Co2Y2Si (C2/c, no. 15) was studied in r2SCAN, where its bulk resistivity times mean free path along the axis where the product is largest equals 45.1 ×10⁻¹⁶ Ω m².
Au2Sb (C2/m, no. 12) was studied in r2SCAN, where its bulk resistivity times mean free path along the axis where the product is largest equals 17.9 ×10⁻¹⁶ Ω m².